DFT results

Formula, Symmetry, System, Theory, Result
ordered GaAs0.875Sb0.125, No. 156, "Al_Ga center (site 8 of 8), doped with 4.17% aluminum", DFT (r2SCAN), cell parameter a 4.035 Å; unit cell dimension c 26.64 Å; average distance from the impurity site to the 4 nearest atoms 2.514 Å; per-atom volume change ΔV/V0 -0.044 %
GeSe2, No. 152, -, SevenNet-0 (machine-learned potential), volume 28.3 Å3/atom